| compound | system | method | remark | stable charge with the Fermi level at the VBM of orthorhombic Hf0.5Zr0.5O2 [e] | stable charge with the Fermi level at the CBM of orthorhombic Hf0.5Zr0.5O2 [e] |
|---|---|---|---|---|---|
| an O vacancy with added S near the interface of orthorhombic Hf0.5Zr0.5O2(100) on amorphous SiO2 | 0.7 Å into the orthorhombic Hf0.5Zr0.5O2 from interface 1 | r2SCAN | one site in one model; shallow levels aren't counted; the defect moves or rebonds away from this site; includes a wider rearrangement of the stack; a more oxidized form may be more stable | 6 | 0.00 |